DFT results

When orpiment (arsenic trisulfide) is calculated with r2SCAN+rVV10, the magnetization M is 0.00 Bohr magnetons per atom.
When Zr2GeTe [P63/mmc] is calculated with DFT-r2SCAN, the magnetization M is 0.00 Bohr magnetons per atom.
We ran r2SCAN+rVV10 on Y<sub>4</sub>Bi<sub>3</sub>Te [R-3m, rhombohedral] and found that its magnetization M is 0.00 Bohr magnetons per atom.
We ran optB86b-vdW on La<sub>4</sub>Ir<sub>2</sub>Se [R-3m, rhombohedral] and found that its magnetization M is 0.00 Bohr magnetons per atom.
We ran DFT-HSE06 on HgBeS<sub>2</sub> [I-42d, tetragonal] and found that its magnetization M is 0.00 Bohr magnetons per atom.
When Ba2Ca2Sb2S [I4/mmm] is calculated with DFT-HSE06, the magnetization M is 0.00 Bohr magnetons per atom.
We ran r2SCAN+rVV10 on 3R-silver indium oxide and found that its magnetization M is 0.00 Bohr magnetons per atom.
When MgGaON [Pca2<sub>1</sub>, orthorhombic] is calculated with DFT-HSE06, the magnetization M is 0.00 Bohr magnetons per atom.
When Sc3MgC4 [Immm] is calculated with DFT-r2SCAN, the magnetization M is 0.00 Bohr magnetons per atom.
When La<sub>4</sub>CoSn [F-43m, cubic] is calculated with DFT-r2SCAN (remark: the magnetic order is undecided), the magnetization M is 0.04 Bohr magnetons per atom.
We ran DFT-r2SCAN on Fe<sub>7</sub>Ni [Im-3m, cubic] and found that its magnetization M is 2.46 Bohr magnetons per atom.
When Ca<sub>4</sub>SiN<sub>4</sub> [P2<sub>1</sub>/c, monoclinic] is calculated with DFT-r2SCAN, the magnetization M is 0.00 Bohr magnetons per atom.